Calculations on a freestanding Hf0.5Zr0.5O2 membrane with (100) faces and 6 cation layers, derived from the polar oIII polymorph (Pca2_1) (polar c axis, alternating Hf and Zr planes, 1×2 supercell, clean surfaces) with r2SCAN+rVV10 (remark: not checked against measurements) yield a projection of the mid-slab polar displacement onto its bulk direction, normalized by the bulk magnitude of 83 %, a magnitude of the cation off-centring relative to the anions, parallel to the surface, at the centre of the film of 0.240 Å and a relative cation–anion displacement at the centre of the film (positive for cations shifted towards the positive surface) of 0.006 Å.

With r2SCAN+rVV10, we obtain for a self-supporting (100)-cut sheet of orthorhombic HfO2 (polar space group Pmn2_1, No. 31) made up of 3 layers of cations (clean slab, indexed to a 3.4 × 5.1 × 3.8 Å bulk cell) (remark: not checked against measurements; it may have no barrier to the lower form; only metastable) a projection of the mid-slab polar displacement onto its bulk direction, normalized by the bulk magnitude of 126 %, a magnitude of the cation off-centring relative to the anions, parallel to the surface, at the centre of the film of 0.400 Å and a magnitude of the relative cation–anion displacement along the surface normal in the middle of the slab of 0.000 Å.

Calculations on a free-standing (101) film of 8 cation layers cut from polar orthorhombic (Pca21) ZrO2 (polar axis c, with 1 × (F⁻ added on the positive face and O replaced by F on the negative face) per 37 Å² cell) with r2SCAN+rVV10 (remark: not checked against measurements) yield a projection of the mid-slab polar displacement onto its bulk direction, normalized by the bulk magnitude of 109 %, a magnitude of the cation off-centring relative to the anions, parallel to the surface, at the centre of the film of 0.213 Å and a relative cation–anion displacement at the centre of the film (positive for cations shifted towards the positive surface) of 0.232 Å.

With r2SCAN+rVV10, we obtain for an unsupported w-AlN(0001) film (P6_3mc, 4 cation layers) (2×2 cell, with 1 × (N³⁻ added on the positive face and N³⁻ taken off on the negative face) per 33 Å² cell) (remark: not checked against measurements) a projection of the mid-slab polar displacement onto its bulk direction, normalized by the bulk magnitude of 97 %, a magnitude of the cation off-centring relative to the anions, parallel to the surface, at the centre of the film of 0.001 Å and a relative cation–anion displacement at the centre of the film (positive for cations shifted towards the positive surface) of 0.570 Å.

With r2SCAN+rVV10, we obtain for a free-standing (10-10) film of 6 cation layers cut from wurtzite (P63mc) GaN (2×1 cell, with 5 H2O taken up on each face per 33 Å² cell) (remark: not checked against measurements) a projection of the mid-slab polar displacement onto its bulk direction, normalized by the bulk magnitude of 100 %, a magnitude of the cation off-centring relative to the anions, parallel to the surface, at the centre of the film of 0.640 Å and a magnitude of the relative cation–anion displacement along the surface normal in the middle of the slab of 0.000 Å.

With r2SCAN+rVV10, we obtain for an unsupported w-ZnO(11-20) film (P6_3mc, 11 cation layers) (unpassivated) (remark: not checked against measurements) a projection of the mid-slab polar displacement onto its bulk direction, normalized by the bulk magnitude of 100 %, a magnitude of the cation off-centring relative to the anions, parallel to the surface, at the centre of the film of 0.624 Å and a magnitude of the relative cation–anion displacement along the surface normal in the middle of the slab of 0.000 Å.